[r2SCAN] SrY3Te4 in P63mc: plasma frequency anisotropy ωp,mid/ωp,max along the principal axes = 1, total solar absorptance of a smooth, flat surface = 55 %, visible light transmittance of a film 200 nm thick = 4 %, negative of the ratio of the real to the imaginary part of the permittivity at 555 nm = 0.00, R at 555 nm = 13 %, polarization contrast in reflectance at 555 nm = 15 points
[r2SCAN] Sc4HfTiN6 in C2/m, No. 12: plasma frequency anisotropy ωp,mid/ωp,max along the principal axes = 0.99, total solar absorptance of a smooth, flat surface = 51 %, visible light transmittance of a film 200 nm thick = 12 %, negative of the ratio of the real to the imaginary part of the permittivity at 555 nm = 0.00, R at 555 nm = 8 %, polarization contrast in reflectance at 555 nm = 1 points
[r2SCAN] Cs2Au2Cd in Immm, No. 71: plasma frequency anisotropy ωp,mid/ωp,max along the principal axes = 0.98, total solar absorptance of a smooth, flat surface = 52 %, negative of the ratio of the real to the imaginary part of the permittivity at 1550 nm = 1.47, R at 1550 nm = 71 %, polarization contrast in reflectance at 1550 nm = 42 points
[r2SCAN] 1T-NbS2: plasma frequency anisotropy ωp,mid/ωp,max along the principal axes = 1, total solar absorptance of a smooth, flat surface = 55 %, visible light transmittance of a film 10 nm thick = 61 %, negative of the ratio of the real to the imaginary part of the permittivity at 633 nm = 0.19, R at 633 nm = 46 %, polarization contrast in reflectance at 633 nm = 34 points
[r²SCAN+rVV10] HgHf3Te6 in R3m, No. 160 (remark: only rough, in a semimetal): plasma frequency anisotropy ωp,mid/ωp,max along the principal axes = 1
[r2SCAN] TiW3 in Fm-3m, No. 225: plasma frequency anisotropy ωp,mid/ωp,max along the principal axes = 1, total solar absorptance of a smooth, flat surface = 36 %, visible light transmittance of a film 10 nm thick = 20 %, negative of the ratio of the real to the imaginary part of the permittivity at 633 nm = 0.00, R at 633 nm = 53 %, polarization contrast in reflectance at 633 nm = 0 points
[r2SCAN] Sr6NiIn2 in P-62m, No. 189: plasma frequency anisotropy ωp,mid/ωp,max along the principal axes = 0.59, total solar absorptance of a smooth, flat surface = 41 %, visible light transmittance of a film 10 nm thick = 41 %, negative of the ratio of the real to the imaginary part of the permittivity at 633 nm = 0.61, R at 633 nm = 58 %, polarization contrast in reflectance at 633 nm = 5 points
[r2SCAN] Ba3Mg2Cd3 in P63/mcm, No. 193: plasma frequency anisotropy ωp,mid/ωp,max along the principal axes = 0.81, total solar absorptance of a smooth, flat surface = 37 %, visible light transmittance of a film 10 nm thick = 30 %, negative of the ratio of the real to the imaginary part of the permittivity at 555 nm = 0.73, R at 555 nm = 65 %, polarization contrast in reflectance at 555 nm = 5 points
[r²SCAN+rVV10] rock-salt TbSb: plasma frequency anisotropy ωp,mid/ωp,max along the principal axes = 1, total solar absorptance of a smooth, flat surface = 60 %, visible light transmittance of a film 10 nm thick = 36 %, negative of the ratio of the real to the imaginary part of the permittivity at 633 nm = 0.00, R at 633 nm = 39 %, polarization contrast in reflectance at 633 nm = 0 points
[r2SCAN] SrPd2Zn2 in I4/mmm, No. 139: plasma frequency anisotropy ωp,mid/ωp,max along the principal axes = 1, total solar absorptance of a smooth, flat surface = 34 %, visible light transmittance of a film 10 nm thick = 37 %, negative of the ratio of the real to the imaginary part of the permittivity at 633 nm = 0.79, R at 633 nm = 66 %, polarization contrast in reflectance at 633 nm = 6 points
[r2SCAN] Pd4Cu2S in P4/mmm: plasma frequency anisotropy ωp,mid/ωp,max along the principal axes = 0.83, total solar absorptance of a smooth, flat surface = 38 %, visible light transmittance of a film 10 nm thick = 24 %, negative of the ratio of the real to the imaginary part of the permittivity at 633 nm = 0.40, R at 633 nm = 65 %, polarization contrast in reflectance at 633 nm = 4 points
[r2SCAN] Cr2Al4SiB2 in Cmmm, No. 65: plasma frequency anisotropy ωp,mid/ωp,max along the principal axes = 0.96, total solar absorptance of a smooth, flat surface = 25 %, visible light transmittance of a film 10 nm thick = 14 %, negative of the ratio of the real to the imaginary part of the permittivity at 633 nm = 0.63, R at 633 nm = 73 %, polarization contrast in reflectance at 633 nm = 9 points
[r²SCAN+rVV10] Li3MgPt4Te4 in P-43m: plasma frequency anisotropy ωp,mid/ωp,max along the principal axes = 1, total solar absorptance of a smooth, flat surface = 50 %, visible light transmittance of a film 10 nm thick = 62 %, negative of the ratio of the real to the imaginary part of the permittivity at 633 nm = 0.00, R at 633 nm = 30 %, polarization contrast in reflectance at 633 nm = 0 points
[r2SCAN] Rh2Ir in P63/mmc, No. 194: plasma frequency anisotropy ωp,mid/ωp,max along the principal axes = 1, total solar absorptance of a smooth, flat surface = 19 %, visible light transmittance of a film 10 nm thick = 10 %, negative of the ratio of the real to the imaginary part of the permittivity at 633 nm = 0.95, R at 633 nm = 79 %, polarization contrast in reflectance at 633 nm = 7 points
[r2SCAN] VRu2Rh8Ir in I4/mmm, No. 139: plasma frequency anisotropy ωp,mid/ωp,max along the principal axes = 1, total solar absorptance of a smooth, flat surface = 20 %, visible light transmittance of a film 10 nm thick = 8 %, negative of the ratio of the real to the imaginary part of the permittivity at 633 nm = 0.77, R at 633 nm = 79 %, polarization contrast in reflectance at 633 nm = 2 points
[r2SCAN] CuPdAl2O4 in R-3m: plasma frequency anisotropy ωp,mid/ωp,max along the principal axes = 1, total solar absorptance of a smooth, flat surface = 73 %, visible light transmittance of a film 200 nm thick = 8 %, negative of the ratio of the real to the imaginary part of the permittivity at 555 nm = 0.00, R at 555 nm = 16 %, polarization contrast in reflectance at 555 nm = 7 points
[r2SCAN] Ba2Bi3 in I-43d, No. 220: plasma frequency anisotropy ωp,mid/ωp,max along the principal axes = 1, total solar absorptance of a smooth, flat surface = 60 %, visible light transmittance of a film 10 nm thick = 50 %, negative of the ratio of the real to the imaginary part of the permittivity at 633 nm = 0.00, R at 633 nm = 38 %, polarization contrast in reflectance at 633 nm = 0 points
[r2SCAN] Hf2Zr3N4 in P-3m1: plasma frequency anisotropy ωp,mid/ωp,max along the principal axes = 1, total solar absorptance of a smooth, flat surface = 36 %, visible light transmittance of a film 10 nm thick = 44 %, negative of the ratio of the real to the imaginary part of the permittivity at 633 nm = 0.82, R at 633 nm = 62 %, polarization contrast in reflectance at 633 nm = 12 points
[r2SCAN] La4Tl3 in I4/mmm, No. 139: plasma frequency anisotropy ωp,mid/ωp,max along the principal axes = 1, total solar absorptance of a smooth, flat surface = 39 %, visible light transmittance of a film 10 nm thick = 25 %, negative of the ratio of the real to the imaginary part of the permittivity at 350 nm = 0.49, R at 350 nm = 51 %, polarization contrast in reflectance at 350 nm = 0 points
[r2SCAN] Li19Cu2Zn3Si8 in R3m: plasma frequency anisotropy ωp,mid/ωp,max along the principal axes = 1, total solar absorptance of a smooth, flat surface = 54 %, visible light transmittance of a film 10 nm thick = 45 %, negative of the ratio of the real to the imaginary part of the permittivity at 633 nm = 0.00, R at 633 nm = 30 %, polarization contrast in reflectance at 633 nm = 25 points
[r²SCAN+rVV10] NaInBi in P4/nmm: plasma frequency anisotropy ωp,mid/ωp,max along the principal axes = 1, total solar absorptance of a smooth, flat surface = 54 %, visible light transmittance of a film 10 nm thick = 34 %, negative of the ratio of the real to the imaginary part of the permittivity at 1550 nm = 2.68, R at 1550 nm = 68 %, polarization contrast in reflectance at 1550 nm = 66 points
[r2SCAN] Zr2CI2 in P-3m1, No. 164: plasma frequency anisotropy ωp,mid/ωp,max along the principal axes = 1, total solar absorptance of a smooth, flat surface = 62 %, visible light transmittance of a film 200 nm thick = 3 %, negative of the ratio of the real to the imaginary part of the permittivity at 555 nm = 0.00, R at 555 nm = 30 %, polarization contrast in reflectance at 555 nm = 6 points
[r2SCAN] CoTi3I2 in P63mc, No. 186 (remark: only rough, in a semimetal): plasma frequency anisotropy ωp,mid/ωp,max along the principal axes = 1
[r2SCAN] SrPd2Al2 in P4/nmm, No. 129: plasma frequency anisotropy ωp,mid/ωp,max along the principal axes = 1, total solar absorptance of a smooth, flat surface = 26 %, visible light transmittance of a film 10 nm thick = 39 %, negative of the ratio of the real to the imaginary part of the permittivity at 633 nm = 1.02, R at 633 nm = 69 %, polarization contrast in reflectance at 633 nm = 11 points